When a Rh_i center in m-hafnia (defect charge of +3) is calculated with r2SCAN meta-GGA, the mean QTAIM charge q(O) of 4 atoms 2.0 Å from the centre of the defect is -1.19 e, the mean QTAIM charge q(O) of 2 atoms 2.2 Å from the centre of the defect is -1.24 e, the mean QTAIM charge q(Hf) of 2 atoms 2.6 Å from the centre of the defect is 2.58 e, the mean QTAIM charge q(Hf) of 2 atoms 3.0 Å from the centre of the defect is 2.65 e, the mean QTAIM charge q(O) of 2 atoms 3.1 Å from the centre of the defect is -1.35 e and the mean QTAIM charge q(Hf) of 2 atoms 3.3 Å from the centre of the defect is 2.65 e. We ran r²SCAN on r²SCAN+rVV10 geometries on a surface O atom (bonded to Si, and to Si of the adsorbate; 0.4 Å below the adsorbate-free surface's top heavy atom) beside the adsorbed product of the step O-SiH(NMe2)2* → O-SiH2(NMe2)* + MeN=CH2 (earlier: SiH(NMe2)3 binds at O-H and loses NMe2 as HNMe2) on a-SiO2 functionalized with OH at 4.1 groups/nm² (areal coverage of 0.69 per square nanometer) (remark: one small patch, and a learned potential made the glass; the surface is metastable, as it has a lower form; the product may have lower forms) and found that its initial-state Bader charge of O (no core hole) is -1.62 e and its Q_Bader of O (final state, incl. core-hole charge) is -0.90 e. When the (O_i + C_Al) complex in alpha-aluminum oxide (R-3c, No. 167) (charge +1, atom: O with 1 C at 1.41 Å and 1 O at 1.47 Å, part of the defect) is calculated with r2SCAN meta-GGA, the ground-state partial charge on oxygen from Bader analysis is -0.55 e and the O Bader charge variation ΔQ with respect to the perfect lattice is 1.12 e. When As on O's site in wurtzite ZnO (P63mc) (charge -1, atom: O with 4 Zn at 1.95 to 2.00 Å, 3.4 Å from the defect) is calculated with r2SCAN meta-GGA, the ground-state partial charge on oxygen from Bader analysis is -1.28 e and the O Bader charge variation ΔQ with respect to the perfect lattice is -0.01 e. We ran r2SCAN meta-GGA on Ge on Zr's site next to a vacancy of O in monoclinic ZrO2 (P21/c) (charge 0, on the O site with 3 Zr at 2.05 to 2.16 Å, atom: O with 1 Ge at 1.97 Å and 2 Zr at 2.03 to 2.06 Å, 2.0 Å from the defect) and found that its ground-state partial charge on oxygen from Bader analysis is -1.31 e and its O Bader charge variation ΔQ with respect to the perfect lattice is -0.01 e.